hybrid DFT (HSE06) gives an N atom (bonded to 2 Si at 1.62 to 1.65 Å with an angle of 132°; 3.8 Å from the defect's centre; 2.6 Å into the amorphous Si3N4 from the interface) at a Si dangling bond (backed by two N and one O) with As in place of the Si (charge -2; at the interface) in a stack of SiO₂-on-Si₃N₄ structure (remark: one small model of the interface) a nitrogen partial atomic charge (IAO scheme, ground state) of -1.18 e.